Simulation summary

Task: estimate the HSE06 on r2SCAN geometries result for an In atom (neighbours O at 2.11, 2.15, 2.18, 2.34 and 2.39 Å; H at 1.91 Å; nearest metal Ga at 2.99 Å; 1.91 Å from the defect) at an O vacancy holding one H (charge 0; as H on metal; the missing O was bonded to 2 In and 2 Zn; nearest metals Zn at 1.9 Å, In at 2.0 Å, In at 2.5 Å, Zn at 2.8 Å and In at 3.5 Å) in amorphous InGaZnO₄ generated with a cooling rate of 270 K/ps (remark: not checked against measurements; a learned potential made the glass; this method's Ga and In couplings were 30 to 70% too small in two measured radicals; the isotropic part lacks core polarization; this form is never the stable one in HSE06).
Answer: ¹¹⁵In isotropic hyperfine coupling constant -20.1 MHz, weakest principal hyperfine coupling to the indium-115 nucleus -15.9 MHz, intermediate-magnitude principal value of the ¹¹⁵In hyperfine tensor -22.2 MHz and principal ¹¹⁵In hyperfine coupling constant of greatest magnitude -22.2 MHz

Q: What does LAK on r2SCAN geometries give for an In atom (neighbours O at 2.12, 2.13, 2.18, 2.19 and 2.29 Å; nearest metal Ga at 3.06 Å; 5.94 Å from the defect) at an O vacancy holding one H (charge 0; as H on metal; the missing O was bonded to 3 In; nearest metals In at 1.9 Å, In at 2.1 Å, Ga at 3.2 Å, In at 3.3 Å and In at 3.5 Å) in amorphous In-Ga oxide (In:Ga = 1:1) (remark: not checked against measurements; a learned potential made the glass; it may ionize in a larger cell; the isotropic part lacks core polarization; this form is never the stable one in HSE06)?
A: The ¹¹⁵In isotropic hyperfine coupling constant is 92.0 MHz, the weakest principal hyperfine coupling to the indium-115 nucleus is 92.0 MHz, the intermediate-magnitude principal value of the ¹¹⁵In hyperfine tensor is 92.0 MHz and the principal ¹¹⁵In hyperfine coupling constant of greatest magnitude is 93.0 MHz.